Calculated properties

formula, space group, theory, remark, result
orthorhombic Nb1 S1 Sb1, "Immm, #71", DFT-r2SCAN, -, ΔEf -0.5 eV per atom
rhombohedral In1 N4 Sc1 Y2, "R3m, #160", DFT-HSE06, -, theoretical minimum direct band gap 2.548 eV
orthorhombic Al1 B1 Ga1 Sb3, "C2221, #20", DFT-PBEsol, without LO-TO splitting, highest optical phonon frequency at Γ 533 cm^-1
cubic Cu1 Ru1 Sn1 Zn1, "F-43m, #216", optB88-vdW, -, cell volume per atom 15 Å³ per atom